DFT results

the 6-cation-layer free-standing (10-10) slab of hexagonal wurtzite GaN (P63mc) (2×1 surface unit cell, area 33 Å², H2O adsorbed on both sides, 2 on each) was studied in r²SCAN+rVV10 (remark: not checked against measurements), where its average bond length of 4-fold coordinated surface N equals 1.94 Å, its avg. Bader charge of surface N (CN = 4) equals -1.62 e, its ⟨dM–NH⟩ for surface μ_3-NH equals 1.95 Å, its avg. NH Bader charge (at the surface, bound to 3 cations) equals -1.06 e, its average bond length d_avg between surface OH and its 1 coordinating cation equals 1.83 Å and its avg. OH Bader charge (at the surface, bound to 1 cation) equals -0.66 e.
an isolated slab with 5 metal-atom layers built from bulk ferroelectric Pca21 HfO2 in the (111) orientation (polar c axis, 1 O replaced by N on the positive surface and as many H⁺ adsorbed on the negative surface per 45 Å² cell) was studied in r²SCAN+rVV10 (remark: not checked against measurements), where its mean bond length of N bound to 4 cations (inside the film) equals 2.13 Å and its mean Bader charge of N bound to 4 cations (inside the film) equals -1.66 e.
Within r²SCAN+rVV10, a vacuum-separated Hf0.5Zr0.5O2 (111) slab containing 5 cation layers and constructed from the monoclinic structure (space group P21/c) (interleaved Hf and Zr planes, both faces modified with 4 NH-for-O replacement(s) each per 49 Å² cell) (remark: not checked against measurements; sensitive to the arrangement of H) is found to have a mean bond length of nitrogen with 4 cation neighbours on the face of higher vacuum level E_vac of 2.14 Å, an average net Bader charge of N with 4 cation neighbors at the face with the higher E_vac of -1.70 e, a mean length of the bonds from μ_3-NH to cations on the higher-vacuum-level face of 2.27 Å, an average partial charge (Bader) on NH attached to 3 cations on the face where the vacuum level is higher of -1.26 e, a mean length of the bonds from μ_2-NH2 to cations on the higher-vacuum-level face of 2.33 Å and an average partial charge (Bader) on NH2 attached to 2 cations on the face where the vacuum level is higher of -0.66 e.
an isolated slab with 8 metal-atom layers built from bulk ferroelectric Pca21 ZrO2 in the (101) orientation (polar axis along c, NH substituted for O, 3 per face per 37 Å² cell, face polarity as cut) was studied in r²SCAN+rVV10 (remark: not checked against measurements; the film left that phase as it relaxed, and what it became depends on the search), where its mean bond length of N bound to 4 cations (inside the film) equals 2.16 Å and its mean Bader charge of N bound to 4 cations (inside the film) equals -1.69 e.